compound; system; theory; length of the new Ge-O bond in the product [Å]; length of the new Ge-H bond in the product [Å]
Ge(100)-(2×1), with one I on each dimer atom; etch step (*Ge)2(*GeI)GeI + H2O(g) → (*Ge)2GeI(OH) + *GeHI (H2O breaking the Ge-Ge dimer bond), 1.28 nm² cell; r2SCAN+rVV10; 1.80; 1.55